Computed values

When the (331) surface of WRu2Zn in Fm-3m is calculated with r²SCAN, the specific surface energy is 3.0 J/m2. When the (11-20) surface of Sc4TlAl in P-6m2 is calculated with GGA-PBEsol, the specific surface energy is 1.3 J/m2. We ran r²SCAN on the (11-2) surface of TaV2C in Cm and found that its specific surface energy is 2.2 J/m2. We ran r²SCAN on the (112) surface of Mn2FeSn in Imm2 and found that its specific surface energy is 1.2 J/m2.